According to r²SCAN+rVV10, one Sr atom on free-standing monolayer h-BN with a 21.8° tilt boundary of pentagons and heptagons, with N-N bonds (where it lands from above) has a Bader charge of Sr of 1.55 e, a Hirshfeld moment of Sr of 0.00 μB, a net spin moment of 0.0 μB, a shortest Sr-N distance of 2.25 Å and a shortest Sr-B distance of 2.60 Å.